Formula	Symmetry	Method	Remark	Enthalpy of mixing ΔH_mix from the F-43m end members ScNi4Au and ScPt4Au [meV atom⁻¹]
ScNi2Pt2Au	Imm2, orthorhombic	HSE06	doubtful: the cell and its end members may not have kept one structure	-77.37
ScNiPt3Au	R3m, rhombohedral	r²SCAN+rVV10	doubtful: the cell and its end members may not have kept one structure	-64.34